Compound & Symmetry & Theory & Result \\
\hline
C15 Laves phase CeRh2 & - & r2SCAN & CIE 1976 lightness 83; color coordinate a* 0.00; b* (CIELAB color) 3; chroma C* 3 \\
CaMn2(P2O7)2 & P1 & HSE06 & calculated minimum direct band gap 2.97 eV \\
Pd14CuAu & Amm2 & r2SCAN & net spin moment 0.31 μB/atom \\
FrIrTeO6 & Imma & r2SCAN & first-neighbor distance r(Ir–O) 1.91 Å; first-neighbor distance r(Te–O) 1.93 Å; first-neighbor distance r(Fr–O) 3.08 Å \\